DFT results

Q: What does LAK on r2SCAN geometries give for an O atom (bonded to 3 In and 1 Zn; 3.86 Å from the defect) at interstitial H (charge -1; as H on metal; nearest metals Zn at 1.6 Å, Zn at 2.6 Å, Ga at 2.7 Å, Zn at 3.1 Å and In at 3.1 Å) in InGaZnO4 (amorphous, low density, 5.24 g/cm³) (remark: such values missed their lab check; a learned potential made the glass; usually not the lowest form at this charge; the sign means little, as η is near 1)?
A: The ¹⁷O C_Q is 2.27 MHz.